formula  space group  case  method  result
NiSeO3  Pnma  (100) surface, ending in 2 O over O  r²SCAN+U  O surface-atom displacement along the outward normal, referenced to the slab center -0.10 angstrom
strontium tantalum oxide Sr5Ta4O15  P-3c1  (0001)-oriented surface, Sr termination above 3 O  r²SCAN  Sr surface-atom displacement along the outward normal, referenced to the slab center -0.37 angstrom
Sr2YRhO6  P21/c  (10-1) surface, ending in O over O and O  r²SCAN  O surface-atom displacement along the outward normal, referenced to the slab center -0.37 angstrom
Ca2SiS4  Pnma  (121)-oriented surface, S termination above 2 S  r²SCAN  S surface-atom displacement along the outward normal, referenced to the slab center -0.40 angstrom
Ti3CN2  Immm  (011)-oriented surface, half a plane of Ti termination above N, Ti and C  r²SCAN  Ti surface-atom displacement along the outward normal, referenced to the slab center -0.18 angstrom
scandium rhodium silicide Sc5Rh4Si10  P4/mbm  (110)-oriented surface, half a plane of Sc termination above 2 Si  r²SCAN  Sc surface-atom displacement along the outward normal, referenced to the slab center -0.24 angstrom
titanium niobium nitride TiNb3N4  Pm-3m  (211)-oriented surface, half a plane of Nb2N2 termination above TiNbN2  r²SCAN  Nb surface-atom displacement along the outward normal, referenced to the slab center -0.35 angstrom; N surface-atom displacement along the outward normal, referenced to the slab center -0.27 angstrom
MgCu2-type Pt2Sr  -  (110)-oriented surface, half a plane of Pt termination above SrPt  r²SCAN  Pt surface-atom displacement along the outward normal, referenced to the slab center -0.23 angstrom
YCoGa  Pnma  (100) surface, ending in Y over Co  r²SCAN  Y surface-atom displacement along the outward normal, referenced to the slab center -0.22 angstrom
bismuth tantalum oxide BiTa3O9  P2_1/m  (10-2)-oriented surface, 2 O termination above 2 O and O  r²SCAN  O surface-atom displacement along the outward normal, referenced to the slab center -0.10 angstrom
ScCrC2  P63/mmc  (0001) surface, ending in half a plane of Sc over C  r²SCAN  Sc surface-atom displacement along the outward normal, referenced to the slab center 0.00 angstrom
calcium copper phosphide CaCu2P2  I4/mmm  (001)-oriented surface, half a plane of Ca termination above P  r²SCAN  Ca surface-atom displacement along the outward normal, referenced to the slab center -0.25 angstrom
SrMg2Pt intermetallic  Cmcm  (010)-oriented surface, Sr termination above 2 Mg  r²SCAN  Sr surface-atom displacement along the outward normal, referenced to the slab center -0.10 angstrom
Mn3Pt intermetallic  I4/mmm  (101)-oriented surface, half a plane of Mn termination above Mn and Pt  r²SCAN  Mn surface-atom displacement along the outward normal, referenced to the slab center -0.04 angstrom
rubidium cobalt fluoride Rb2CoF4  I4/mmm  (100)-oriented surface, Rb2CoF4 termination above Rb2CoF4  r²SCAN+U  F surface-atom displacement along the outward normal, referenced to the slab center -0.02 angstrom; Rb surface-atom displacement along the outward normal, referenced to the slab center -0.07 angstrom; Co surface-atom displacement along the outward normal, referenced to the slab center -0.07 angstrom
Nb5Pd4P4  I4/m  (001) surface, ending in Nb5Pd4P4 over Nb5Pd4P4  r²SCAN  Nb surface-atom displacement along the outward normal, referenced to the slab center -0.24 angstrom; Pd surface-atom displacement along the outward normal, referenced to the slab center 0.03 angstrom; P surface-atom displacement along the outward normal, referenced to the slab center 0.09 angstrom
VWMo2 intermetallic  Fm-3m  (100)-oriented surface, half a plane of Mo termination above VW  r²SCAN  Mo surface-atom displacement along the outward normal, referenced to the slab center -0.15 angstrom
lanthanum aluminum oxide LaAl3O6  C2/c  (110)-oriented surface, 2 O termination above Al  r²SCAN  O surface-atom displacement along the outward normal, referenced to the slab center -0.07 angstrom
brannerite-type V2CuO6  C2/m  (010)-oriented surface, half a plane of V2CuO6 termination above V2CuO6  r²SCAN  V surface-atom displacement along the outward normal, referenced to the slab center -0.16 angstrom; Cu surface-atom displacement along the outward normal, referenced to the slab center -0.12 angstrom
ScAlO3 perovskite  Pnma  (100) surface, ending in 2 O over Sc  r²SCAN  O surface-atom displacement along the outward normal, referenced to the slab center -0.17 angstrom
C24H26Cd2N4O10  P-1  (010)-oriented surface, H (out of HO) termination above H (out of CH2O2), CH (out of CH2), H (out of CH2), Cd, CHO2 (out of CH2O2), O (out of HO) and HN  r²SCAN+rVV10  H surface-atom displacement along the outward normal, referenced to the slab center -0.01 angstrom
L12 Au3Cu  -  (100)-oriented surface, half a plane of Au termination above CuAu  r²SCAN  Au surface-atom displacement along the outward normal, referenced to the slab center -0.31 angstrom
GeSb2Se4  R-3m  (10-110)-oriented surface, Se termination above Sb  r²SCAN+rVV10  Se surface-atom displacement along the outward normal, referenced to the slab center -0.09 angstrom
Sc5ZrIn6 intermetallic  Immm  (001)-oriented surface, Sc2In2 termination above ScZrIn2  r²SCAN  Sc surface-atom displacement along the outward normal, referenced to the slab center 0.04 angstrom; In surface-atom displacement along the outward normal, referenced to the slab center 0.03 angstrom
silver indium tungsten oxide AgInW2O8  P2/c  (010)-oriented surface, 4 O termination above AgIn  r²SCAN  O surface-atom displacement along the outward normal, referenced to the slab center 0.01 angstrom
magnesium gallium fluoride MgGa2F6  C2/c  (31-1)-oriented surface, F termination above 2 F  r²SCAN  F surface-atom displacement along the outward normal, referenced to the slab center 0.73 angstrom
C6H4Cl3CsN2O3  P2_1/m  (001)-oriented surface, Cl (out of HCl) termination above Cl, C, C, H (out of HCl) and N  r²SCAN+rVV10  Cl surface-atom displacement along the outward normal, referenced to the slab center -0.01 angstrom
lanthanum osmium oxide La4Os6O19  I23  (100)-oriented surface, 2 O termination above O  r²SCAN  O surface-atom displacement along the outward normal, referenced to the slab center -0.05 angstrom
YPd2Al intermetallic  P6_3/mmc  (10-10)-oriented surface, half a plane of Al termination above YPd2  r²SCAN  Al surface-atom displacement along the outward normal, referenced to the slab center -0.21 angstrom
Ca3Al2O6  I4/mmm  (001) surface, ending in O over Ca  r²SCAN  O surface-atom displacement along the outward normal, referenced to the slab center 0.00 angstrom
L10 PdMn  -  (001)-oriented surface, half a plane of Mn termination above Pd  r²SCAN  Mn surface-atom displacement along the outward normal, referenced to the slab center -0.24 angstrom
Mn2Ga5 intermetallic  P4/mbm  (100)-oriented surface, half a plane of Ga termination above Ga and Mn  r²SCAN  Ga surface-atom displacement along the outward normal, referenced to the slab center 0.20 angstrom